First-principles data

Q: What does LDA on r2SCAN+rVV10 geometries give for a freestanding ($\bar{1}$11)-oriented monoclinic HfO$_2$ (P21/c) thin film with a thickness of 5 cation layers (zero adsorbate coverage) (remark: not checked against measurements)?
A: The surface energy (mean of both faces) is 1.40 J/m², the energy relative to the bulk monoclinic (P21/c) phase is 379.7 meV per cation and the magnitude of the difference between its faces' vacuum levels is 0.00 eV.

Task: estimate the transition-state theory on rev-vdW-DF2//r2SCAN+rVV10 result for the reaction Hf(OtBu)4 → C16H35HfO4* + H* (by C-H scission; Hf(OtBu)4 = tetrakis(tert-butoxo)hafnium) at a full inhibitor layer of pyridine (bound by pyridine → C5H4N* + ½ H2; 4.7 per nm²), less one molecule per cell, on clean Cu(111) (at a gas pressure of 10 Pa, in a 1.48 nm² simulation cell) (remark: not checked against measurements; assumes that the H is carried off; with estimated vibrations).
Answer: log10 of the net rate per site in s⁻¹, ignoring competing reactions (150 °C) -17.1, log10 of the net rate per site in s⁻¹, ignoring competing reactions (250 °C) -14.9 and log10 of the net rate per site in s⁻¹, ignoring competing reactions (350 °C) -13.4

Q: What does r2SCAN with spin–orbit coupling + Boltzmann transport with a constant mean free path give for LaPd$_2$Si$_2$ in I4/mmm (relaxed using the r2SCAN functional) (remark: the same calculation in r2SCAN missed its lab check)?
A: The ordinary weak-field Hall coefficient at 295 K (negative if electron-like) (field along a) is 1.61 ×10⁻¹⁰ m³/C, the ordinary weak-field Hall coefficient at 295 K (negative if electron-like) (field along c) is -1.47 ×10⁻¹⁰ m³/C and the ordinary weak-field Hall coefficient at 295 K (negative if electron-like) (averaged over directions) is 0.585 ×10⁻¹⁰ m³/C.

Task: estimate the LAK ΔSCF on r2SCAN geometries result for an O atom (neighbours Ga at 1.87 Å (which has 4 O), Zn at 2.01 Å (4 O), In at 2.14 Å (5 O), In at 2.43 Å (5 O)) in low-density a-InGaZnO$_4$ (ρ = 5.53 g/cm³) (defect-free, melt-quenched sample 4) (remark: not checked against measurements; a learned potential made the glass).
Answer: core-level O 1s binding-energy shift (relative to its element's mean in the defect-free film) 0.87 eV

Task: estimate the PBEsol on HSE06 geometries result for a $\mathrm{B_{C}}$ center in β-SiC (3C stacking, Q = 0, electron spin 1/2, roughly C1 defect geometry).
Answer: net spin on all the B atoms 0.24 electrons, net spin on all the C atoms 0.55 electrons and net spin on all the Si atoms 0.21 electrons

Task: estimate the RPBE//rev-vdW-DF2 result for the reaction Rh(cyclo[CH2CH2CHCHCH2CHCHCH])* → Rh* + cyclo[CH2CH2CHCHCH2CHCHCH]* on Rh(211) (remark: this method puts whole depositions too far uphill).
Answer: reaction energy (each species adsorbed separately) 0.14 eV

Q: What does RPBE give for Mo self-diffusion along the Σ11 (113)[1-10] symmetric tilt grain boundary in bcc Mo (remark: the same calculation in r2SCAN missed its lab check)?
A: The formation energy of the Mo vacancy is 1.26 eV and the formation energy of the Mo self-interstitial is 1.11 eV.

Q: What does rev-vdW-DF2//r2SCAN+rVV10 give for bis(ethylcyclopentadienyl)ruthenium adsorbed on a full inhibitor layer of 1,2,4-triazole (bound by triazole → C2H2N3* + ½ H2; 5.6 per nm²) on clean (100)-oriented TiN surface (simulation cell cross-section 1.78 nm²) (remark: not checked against measurements)?
A: The molecular adsorption energy (negative if bound) is -0.94 eV.

Task: estimate the r2SCAN result for Li interstitial in a-WN (largest interstitial voids as initial sites, relaxed, arithmetic mean over sites) (remark: a learned potential made the glass).
Answer: Bader charge of Li (at the easiest hop's saddle) 0.85 e, Bader volume of Li (at the easiest hop's saddle) 2.6 Å³, magnetic moment of Li (at the easiest hop's saddle) 0.0 μB and distance from Li to its nearest atom (at the easiest hop's saddle) 1.76 Å

Task: estimate the ωB97M-V//ωB97X-D3(BJ) result for the fragmentation of an isolated In(NCO)$_3$ molecule into In(NCO)$_2$⁻ and NCO upon electron attachment (remark: not checked against measurements).
Answer: thermochemical threshold energy at 0 K -0.02 eV

Task: estimate the CCSD(T)//PBE0-D3(BJ) result for the gas-phase reaction SeF2 + H2O → SeF(OH) + HF (remark: not checked against measurements).
Answer: reaction enthalpy at 298 K -22.6 kJ/mol

Task: estimate the r2SCAN+rVV10 result for wurtzite AlN alloyed with La at 16.7% of the cation sites (film orientation (0001), 0% biaxial strain, single quasi-random Al$_{40}$La$_8$N$_{48}$ supercell, mono-domain).
Answer: clamped-ion piezoelectric constant e33 -0.64 C/m², internal-strain part of the piezoelectric constant e33 1.81 C/m² and clamped-ion elastic constant C33 400 GPa